crystal, case, theory, remark, Δμ_spin of the ferromagnetic slab (coated − uncoated) [μB per molecule]
clean Co(0001) single-crystal surface, "ordered monolayer of the carboxylic acid C5H10O2 (R-COOH → RCOO* + ½ H2, R = butyl), areal density 4.76 nm⁻², 1-molecule supercell", optB88-vdW on rev-vdW-DF2 geometries, not checked against measurements; uncertain by about 0.2 μB, -0.1